Calculated properties

N-Nb2O5 (C2/m), +2% biaxial strain in the (001) plane, other dimensions held
functional: HSE06
electron effective mass m*: 0.78 m₀
experimental value: Nb2O5 (α): electron mass 4 m_e (oxygen-deficient, n-type, Seebeck effect)